First-principles data

DFT-LDA predicts that ScTaAs2I2 in Pm, #6 (at 1 GPa) has an average volume per atom of 25.2 Å^3/atom. DFT (PBEsol) gives Sn2Ge5Si in P3m1, #156 an average volume per atom of 25.3 Å^3/atom.